Calculated properties

Zr3GeO8 (space group I-42m, #121) (+2% biaxial strain in the (110) plane) was studied in r2SCAN+D3(BJ)-ATM, where its calculated energy gap equals 4.42 eV.